First-principles data

Calculations on an N atom (bonded to H, N and C) of intact adsorbed benzotriazole on Mo(110), with half a layer of O in threefold hollows (2×1) (coverage 0.89 per nm²) with r²SCAN+rVV10 yield a d(N–H) of 1.02 Å, a N-N bond distance of 1.34 Å, a d(N–C) of 1.37 Å and a vertical distance above the highest heavy atom of the adsorbate-free surface of 1.9 Å.

Calculations on the reaction Ir(CH2CHCHCH2)(Cp)* + O* → Ir(Cp)* + CH2CHCHCH2O* on Ir(211) with r²SCAN+rVV10//rev-vdW-DF2 (remark: this method puts whole depositions too far uphill) yield a ΔE_rxn (species adsorbed separately) of -1.02 eV.

With r²SCAN+rVV10, we obtain for a regular Si-N bond near the interface of nitrided SiO2 on Si(001) (1.5 Å into the amorphous SiO2 from interface 1, total charge 0, reaction: Si-N + HF → Si-F + H-N) (remark: one path at one site in one model; may include a change elsewhere in the stack; not checked against measurements) an EIS − E(site⁰) − E(HF, gas) of 0.07 eV, a TS energy referenced to the separated reactants, neutral site and gas-phase HF of 0.70 eV and an EFS − E(site⁰) − E(HF, gas) of -0.60 eV.

Calculations on an O atom (bonded to 1 Ga and 3 Zn; 3.75 Å from the defect) at interstitial H (charge -1; as a hydroxyl; nearest metals Ga at 2.4 Å, Ga at 2.4 Å, Zn at 2.6 Å, Zn at 3.1 Å and Zn at 3.1 Å) in am-InGaZnO4 with DFT (r2SCAN) (remark: not checked against measurements; a learned potential made the glass; metals trap two of the electrons, and in HSE06 such forms are almost never as stable as charge +1; includes a lasting rearrangement of the glass; without the cell's charged background, about 0.2 eV higher per unit of positive charge; with the core hole its sign may differ) yield an initial-state ΔBE(O 1s) vs. the O mean in the defect-free film of 0.15 eV and an initial-state contribution to the O 1s binding energy shift, referenced to the same atom with no defect present of 0.09 eV.

With detailed balance with unit sticking on rev-vdW-DF2, we obtain for AlCl2I adsorbed on the Al/Ir termination of IrAl(110) (remark: this method missed its lab check on binding energies) a log₁₀ of the desorption rate coefficient in s⁻¹ at 200 °C of -11.0, a log₁₀ of the desorption rate coefficient in s⁻¹ at 300 °C of -6.2 and a log₁₀ of the desorption rate coefficient in s⁻¹ at 400 °C of -2.8.

With RPBE//r²SCAN+rVV10, we obtain for the etch step (*O)2SnF2 + HF(g) + H2O(g) → (*O)SnF3···*OH + H2O(g) (HF adding across the Sn-O back bond, with H2O as the proton's relay; once the site has reacted with 1 HF; Sn in place of the reacting Si atom; the site also has a dative bond to *OH) on (101) surface of α-cristobalite SiO2 with a single-silanol density of 4.9 nm⁻² (1.63 nm² surface cell) (remark: not checked against measurements) an overall reaction energy (isolated reactants to isolated products) of -0.45 eV.

Calculations on the ligand transfer F* + Si(CH3)4 → CH3* + SiF(CH3)3, which hands CH3 to a top Hf atom (originally bonded to 5 F and 1 O) on amorphous HfO2 with 6.7 F per nm² (1.19 nm² cell) with rev-vdW-DF2//r²SCAN+rVV10 (remark: not checked against measurements; one patch of a glass that a learned potential made; the surface is metastable, as it has a lower form) yield a reactant adsorption energy before reaction (negative means binding) of -0.52 eV, an overall reaction energy, separated reactants to separated products of 0.68 eV, a reaction energy from the separated reactants to the adsorbed products, before desorption of 0.43 eV and an energy change on desorption of the gaseous product of 0.26 eV.

Calculations on a free-standing ZrO2 slab (parent phase: non-polar orthorhombic Pbcn, orientation: (111), cation layers: 5) (indices based on a 5.0 × 5.6 × 5.2 Å unit cell, F substituted for 2 O per 48 Å² on each face, 2 F per O removed) with r²SCAN+rVV10 (remark: the same calculation in HSE06 missed its lab check; the Pbcn crystal isn't quite a minimum; the k-mesh can miss a band edge) yield an ionisation potential from the bulk valence band maximum averaged over the two faces of 8.98 eV.

With scalar-relativistic PBE0, we obtain for an isolated pair of neutral F and I atoms (lowest electronic state found, relative to the separate atoms) (remark: not checked against measurements) an interatomic potential at 0.2 Å of 8659.1 eV, an interatomic potential at 0.25 Å of 5332.7 eV, an interatomic potential at 0.3 Å of 3522.6 eV, an interatomic potential at 0.35 Å of 2454.6 eV, an interatomic potential at 0.4 Å of 1758.1 eV and an interatomic potential at 0.45 Å of 1272.8 eV.

With PBEsol + non-self-consistent spin-orbit coupling on rescaled r²SCAN geometries, we obtain for a freestanding 0.8-nm-thick (0001)-oriented thin film of hexagonal MoP (molybdenum phosphide) in P-6m2 (5-atomic-layer slab, Mo termination on both surfaces, 300 K, current ∥ [1-100]) (remark: not checked against measurements; functionals differ widely on its moments) a ballistic conductance per unit width G/W of 10.4 G₀/nm, a G_ballistic/A of 1.02 ×10¹⁵ S/m², a ballistic conductance per unit area relative to bulk of 1.65 and a CRTA conductivity divided by the bulk value at identical τ of 0.831.

With r²SCAN with semicore states, we obtain for an In atom (bonded to 5 O at 2.05 to 2.32 Å) in amorphous phase of In-Ga-Zn-O with 1:1:2 cation stoichiometry (melt-quench model no. 6, without defects) (remark: such values missed their lab check, which had only other elements; a learned potential made the glass) a quadrupole coupling constant C_Q of ¹¹⁵In of 357 MHz.

With LAK on r²SCAN geometries, we obtain for a Ga atom (neighbours O at 1.83, 1.91, 1.92, 1.99 and 2.16 Å; nearest metal Ga at 2.84 Å; 4.91 Å from the defect) at an O vacancy (charge +1; the missing O was bonded to 2 Ga and 1 Zn; nearest metals Ga at 1.4 Å, Ga at 1.8 Å, Zn at 2.6 Å, Ga at 3.5 Å and Zn at 3.6 Å) in amorphous GaZnO_x (Ga/Zn = 2/1) (remark: not checked against measurements; a learned potential made the glass; the isotropic part lacks core polarization; this form is never the stable one in HSE06) a ⁶⁹Ga Fermi-contact hyperfine constant of 11.8 MHz, a ⁶⁹Ga hyperfine tensor principal component with the smallest absolute value of 10.6 MHz, a ⁶⁹Ga HFC tensor principal value of intermediate magnitude of 10.9 MHz and a largest-magnitude ⁶⁹Ga A-tensor principal component of 13.8 MHz.

With DFT (LDA), we obtain for anatase TiO2 co-doped with 1 Zn substituting for Ti and 2 interstitial H per 8 formula units (lowest-energy configuration found, relaxed to zero stress, space group P1, parent anatase axes with a ≤ b, single domain at 0 K and constant strain) (remark: the same calculation in r2SCAN+rVV10 missed its lab check) an a-axis relative permittivity between −1 and +1 MV/cm of 47.3, a polarization change ΔP along a under 1 MV/cm applied in the dielectrically stiffer sense of 4.08 μC cm⁻², a dielectric energy density under 1 MV/cm applied in the less polarizable sense along a of 2.02 J/cm³, an induced polarization P_ind (1 MV/cm, E ∥ a, softer sense) of 4.11 μC cm⁻² and a capacitive energy density at an a-axis electric field of 1 MV/cm with the softer polarity of 2.03 J/cm³.

Calculations on the gas-phase reaction of W(CO)5 with H2O giving the oxidative-addition product WH(OH)(CO)5 with transition-state theory with Eckart tunneling on r²SCAN-D4//ωB97X-D3(BJ) (remark: the same calculation in ωB97M-V missed its lab check on rates; may be far slower at low pressure) yield a common logarithm of the high-pressure limiting rate coefficient in cm³ molecule⁻¹ s⁻¹ at 100 °C of -23.0, a common logarithm of the high-pressure limiting rate coefficient in cm³ molecule⁻¹ s⁻¹ at 200 °C of -20.8, a common logarithm of the high-pressure limiting rate coefficient in cm³ molecule⁻¹ s⁻¹ at 300 °C of -19.4 and a common logarithm of the high-pressure limiting rate coefficient in cm³ molecule⁻¹ s⁻¹ at 400 °C of -18.3.

Calculations on tetragonal B2Mo3 in P4/mbm with LAK (remark: not checked against measurements) yield a ρλ along the a axis at constant λ of 8.24 ×10⁻¹⁶ Ω m², a (ρ₀λ)_c, constant mean free path of 9.99 ×10⁻¹⁶ Ω m² and an orientation-averaged ρ₀λ figure of merit in the constant-mean-free-path approximation of 8.75 ×10⁻¹⁶ Ω m².

With CCSD(T)//PBE0-D3(BJ), we obtain for the gas-phase reaction SiH(NMe2)3 + HF → SiF(NMe2)3 + H2 a reaction enthalpy at 298 K of -154.1 kJ/mol.

Calculations on the reaction [C4H7O]* + MoCl5 → Cl* + [C4H7O]MoCl4* at a full inhibitor layer of butanal (bound by butanal → C4H7O* + ½ H2; 5.6 per nm²), less one molecule per cell, on pristine (100) surface of TiN (1.78 nm² supercell, gas pressure 10 Pa) with transition-state theory on rev-vdW-DF2//r²SCAN+rVV10 (remark: not checked against measurements; an upper limit; in the adsorbed product the ligand only bridges to the surface; its electronic state is in doubt; other bonds change too; the adsorbed precursor is ionized, so this holds only at about one per cell; with estimated vibrations) yield a log10 of the net rate per site in s⁻¹ at 250 °C, ignoring competing reactions of 4.1, a log10 of the net rate per site in s⁻¹ at 400 °C, ignoring competing reactions of 4.0 and a log10 of the net rate per site in s⁻¹ at 550 °C, ignoring competing reactions of 1.0.

Calculations on an O atom (bonded to 3 In; 3.88 Å from the defect) at interstitial H (charge -1; as a hydroxyl; nearest metals Ga at 2.5 Å, Zn at 2.7 Å, In at 2.7 Å, Zn at 3.1 Å and In at 3.2 Å) in amorphous In-Ga-Zn oxide (In:Ga:Zn = 4:1:1) with LAK on r²SCAN geometries (remark: such values missed their lab check; a learned potential made the glass; it may ionize in a larger cell; metals trap two of the electrons, and in HSE06 such forms are almost never as stable as charge +1) yield a C_Q(¹⁷O) of 4.67 MHz.

Calculations on the reaction [C6H5N]H* + Hf(NEtMe)4 → [C6H5N]Hf(NEtMe)3* + HNEtMe (Hf(NEtMe)4 = tetrakis(ethylmethylamido)hafnium) at a full inhibitor layer of aniline (bound by aniline → C6H6N* + ½ H2; 1.9 per nm²) on clean Ru(0001) (1.57 nm² supercell, gas pressure 10 Pa) with transition-state theory on rev-vdW-DF2//r²SCAN+rVV10 (remark: not checked against measurements; with estimated vibrations) yield a log10 of the net rate per site in s⁻¹ at 150 °C, ignoring competing reactions of -1.2, a log10 of the net rate per site in s⁻¹ at 250 °C, ignoring competing reactions of -2.3 and a log10 of the net rate per site in s⁻¹ at 350 °C, ignoring competing reactions of -3.0.

With optB88-vdW//rev-vdW-DF2, we obtain for the reaction Ti(cyclo[CCHCHCHCH])* → Ti* + cyclo[CCHCHCHCH]* on Si-terminated C54-TiSi2(111) (remark: the same calculation in rev-vdW-DF2 missed its lab check) an activation barrier relative to the adsorbed reactant of 2.28 eV.

Calculations on the reaction AlCl* → Al* + Cl* on Al-terminated θ-CuAl2(001) with rev-vdW-DF2 (remark: this method missed its lab check) yield an activation barrier relative to the adsorbed reactant of 0.14 eV and a saddle-point energy with respect to the gaseous reactant of -1.55 eV.

With DFT (r2SCAN), we obtain for a Zn atom (bonded to 4 O at 1.97 to 2.04 Å) in amorphous phase of In-Ga-Zn-O with 2:1:1 cation stoichiometry (melt-quench model no. 3, without defects) (remark: such values missed their lab check; a learned potential made the glass) a ⁶⁷Zn quadrupole coupling constant (C_Q) of 18.2 MHz and an EFG asymmetry parameter η of 0.77.

With DFT (r2SCAN), we obtain for the polar Pca2₁ phase of Hf0.5Zr0.5O2 with 18.8 cat.% Lu and compensating vacancies on 4.69% of O sites (0 GPa, Hf13Zr13Lu6O61 quasirandom supercell, single configuration) (remark: not checked against measurements; the polar phase is strongly distorted) an orientationally averaged ε∞ of 4.66.

Calculations on a Ge_2Si≡Ge• centre near the interface of SiO2 on relaxed Si0.25Ge0.75(001) (0.5 Å into the Si0.25Ge0.75 from interface 2, total charge 0, reaction: Ge-H → bare Ge + H in a nearby bond) with DFT (r2SCAN) (remark: one path at one site in one model; the same calculation in HSE06 missed its lab check) yield a ΔE‡ (forward) of 2.34 eV.

Calculations on aqueous [Ba(C6H5O7)(H2O)5]⁻ (dodecahedral, singlet, ligand bound by 1 alcohol OH and 2 carboxyl O, protonated at coordinated alcohol O; ligand, in any protonation state: citrate) with B3LYP-D4/C-PCM with 12 explicit outer waters yield an average Ba–O bond distance for coordinated carboxy groups of 2.769 Å, a mean bond length from Ba to the ligand's alcohol OH of 2.849 Å, a mean Ba–O(H2O) bond length of 2.865 Å, a number of H-bonds donated to outer-shell waters of 8 and a number of hydrogen bonds accepted from outer-sphere water molecules of 10.

With detailed balance with unit sticking on optB88-vdW//rev-vdW-DF2, we obtain for CH3NH2 adsorbed on Si-terminated ZrSi2(021) (axes c < a < b) (remark: the same calculation in rev-vdW-DF2 missed its lab check on binding energies) a log₁₀ of the desorption rate coefficient in s⁻¹ at 200 °C of 6.0, a log₁₀ of the desorption rate coefficient in s⁻¹ at 300 °C of 7.8 and a log₁₀ of the desorption rate coefficient in s⁻¹ at 400 °C of 9.1.

With transition-state theory on PBE0-D3(BJ), we obtain for the gas-phase reaction Rh(C5Me5)(cod) + NH3 → Rh(NH2)(cod) + C5Me5H (cod: 1,5-cyclooctadiene) (remark: not checked against measurements; the saddle lies below the separated products; the barrier from the reactants' complex may be much higher) a log10 of the pseudo-first-order rate constant in s⁻¹ at 100 Pa of co-reactant and 200 °C of -17.8, a log10 of the pseudo-first-order rate constant in s⁻¹ at 100 Pa of co-reactant and 300 °C of -14.5 and a log10 of the pseudo-first-order rate constant in s⁻¹ at 100 Pa of co-reactant and 400 °C of -12.1.

Calculations on tetragonal (P42/nmc) HfO2 with In on 12.5% of the cation sites and Nb on 12.5% of the cation sites (stress-free, one quasi-random Hf24In4Nb4O64 cell) with r²SCAN+rVV10 (remark: not checked against measurements; the tetragonal cell is distorted, and is tetragonal only on average) yield a shortest lattice parameter of the pseudocubic cell of 5.055 Å, a middle pseudocubic lattice parameter of 5.071 Å and a longest pseudocubic axis of 5.221 Å.

Calculations on the etch reaction 1/2 Cr2O3(s) + 3 Hacac(g) → Cr(acac)3(g) + 1.5 H2O(g) of bulk Cr2O3 in R-3c with RPBE//r²SCAN+rVV10 (remark: only r2SCAN+rVV10 has a lab check's verdict) yield an overall reaction energy, normalized per atom removed of -0.52 eV.

Calculations on the gas-phase reaction Hf(NHEt)(NMe2)3 → Hf(NMe2)3 + NHEt with a collision-limit estimate on ωB97M-V//PBE0-D3(BJ) (remark: not checked against measurements) yield an upper bound on log10(k∞/s⁻¹) at 200 °C of -27.0, an upper bound on log10(k∞/s⁻¹) at 300 °C of -18.9 and an upper bound on log10(k∞/s⁻¹) at 400 °C of -13.2.

Calculations on gaseous CoHCl with PBE0-D3(BJ) yield a central-atom-to-ligand Co-H distance of 1.561 Å, a central-atom-to-ligand Co-Cl distance of 2.139 Å, an IAO net atomic charge on the central cobalt atom of 1.13 e and a central-atom Co charge from Bader charge analysis of 1.05 e.

Calculations on a freestanding 1.63-nm-diameter nanowire oriented along the [110] direction of cubic CoSi2 (cobalt disilicide) in Fm-3m (63-atom Co21Si42 repeat unit) with DFT (r2SCAN) yield a DOS at EF of 0.372 states/(eV atom).